r²SCAN run on B3 Co1 Mo2 Nb1 in Cmcm finished: G-modulus = 203 GPa, Young's modulus = 498 GPa
r²SCAN+rVV10 run on F8 Ge1 Sc2 in P4/nmm finished: G-modulus = 17 GPa, Young's modulus = 42 GPa
r²SCAN run on F6 Na1 Nb1 in Fm-3m finished: G-modulus = 11 GPa, Young's modulus = 29 GPa
r²SCAN+rVV10 run on Eu1 In2 O4 in Fd-3m finished: G-modulus = 35.1 GPa, Young's modulus = 97.1 GPa
r²SCAN run on Ga1 Na2 Sb1 in Fm-3m finished: G-modulus = 23 GPa, Young's modulus = 54 GPa
r²SCAN run on Au1 In1 Mg1 in Pnma finished: G-modulus = 19.3 GPa, Young's modulus = 53 GPa
r²SCAN run on Ge3 Ni3 Rh1 Sb1 in Pm finished: G-modulus = 59 GPa, Young's modulus = 156 GPa
r²SCAN run on Al1 Cr2 Li1 N4 in Pnnm finished: G-modulus = 224 GPa, Young's modulus = 529 GPa